DFT results

- NiCaO2 in P4/mmm: WC energy of formation -1.90 eV per atom
- Mo3V2 in R-3m: r2SCAN energy of formation -0.14 eV per atom
- AgZrSc4 in P4/mmm: rev-vdW-DF2 (remark: doubtful: it includes the strain energy of another functional's geometry) energy of formation -0.06 eV per atom
- Co2NbSb in Fm-3m: LDA energy of formation -0.08 eV per atom
- Ag2SrGeSi in I4mm: r2SCAN energy of formation -0.34 eV per atom
- GaZnCr2 in I4/mmm: r2SCAN (remark: doubtful: it includes the strain energy of another functional's geometry) energy of formation 0.13 eV per atom
- FeRh4 in R-3m: rMS-RPBEl (remark: doubtful: it includes the strain energy of another functional's geometry) energy of formation -0.01 eV per atom
- Au2CuAg2 in I4mm: vdW-DF-C09 (remark: doubtful: it includes the strain energy of another functional's geometry) energy of formation 0.00 eV per atom
- In4P3Bi in I-42m: r2SCAN energy of formation -0.25 eV per atom
- Al4Ga2ScP7 in Imm2: PBEsol energy of formation -0.55 eV per atom
- ZrPbAl2O6 in R3, R3-type order, 50% pairs of dissimilar atoms: PBEsol energy of formation -2.67 eV per atom
- Zr5S8 in R-3m: MACE-MPA-0 (machine-learned potential) energy of formation -1.59 eV per atom
- Al3MnNi2Y3 in P-62m: r2SCAN energy of formation -0.48 eV per atom
- Cu2BaP2 in I4/mmm: PET-OMat-S (machine-learned potential) energy of formation -0.54 eV per atom
- NiCo2TiSi5 in P3m1: HSE06 (remark: doubtful: it includes the strain energy of another functional's geometry) energy of formation -0.41 eV per atom
- AlIn2P2As in Cm: r2SCAN energy of formation -0.48 eV per atom
- Ru5TaSi4 in P4/mmm: LDA energy of formation -0.65 eV per atom
- Pt3V2 in Immm: PET-MAD-S 1.6 (machine-learned potential) energy of formation -0.57 eV per atom
- ZnPbSSe in P63mc: PBEsol energy of formation -0.45 eV per atom
- Ni5Fe3Mn2 in P4/mmm: MACE-MPA-0 (machine-learned potential) energy of formation -0.03 eV per atom
- Nb2V2C3 in C2/m: PET-MAD-S 1.6 (machine-learned potential) energy of formation -0.64 eV per atom
- AlNiPdTi in P-6m2: optB88-vdW (remark: doubtful: it includes the strain energy of another functional's geometry) energy of formation -0.60 eV per atom
- NiCo2W in P4/mmm: SevenNet-0 (machine-learned potential) energy of formation -0.13 eV per atom
- Ba2CaN2 in I4/mmm: PET-OMAD-S (machine-learned potential) energy of formation -0.37 eV per atom